Computed values

Compound & Space group & Method & Frequency of the lowest Γ-point optical mode (negative values denote imaginary frequencies) [cm-1] \\
\hline
trigonal PtNiAgAl3 & P3m1 & PBEsol & 54.00 \\
Mg2PtSn & P63/mmc & PBEsol & 48.16 \\
Sc2In2GaN5 & Immm & SevenNet-l3i5 (machine-learned potential) & -33.28 \\
tetragonal Fe8Co & I4/mmm & MEAM (force field) & 91.49 \\
hexagonal HfMo2N3 & P6322 & PET-OMat-S (machine-learned potential) & 126.1 \\
monoclinic Rb2TeO2F4 & C2/m & SevenNet-l3i5 (machine-learned potential) & 41.85 \\
tetragonal MgAuZn2 & I4/mmm & PBEsol & 108.7 \\
tetragonal Hf3Nb2C3N2 & I4/mmm & PBEsol & 97.59 \\